Simulation summary

1. trigonal Sn$_{2}$SSe$_{3}$ [P3m1, No. 156]: PBE+D3(BJ) unit-cell parameter a 3.793 Å, length of lattice vector c 11.89 Å, D$_{calc}$ 5.678 g/cc, avg. NN distance r$_{NN}$ 2.683 Å, min. Sn–1NN distance 2.623 Å, longest Sn bond length in the first coordination shell 2.717 Å